At the PBE0-D3(BJ) level, gaseous NiBr2 shows a Ni-L bond length (L bound through Br) of 2.190 Å, a central Ni atomic charge from intrinsic atomic orbitals of 1.04 e and a q(Ni) of the central atom from Bader analysis of 0.93 e.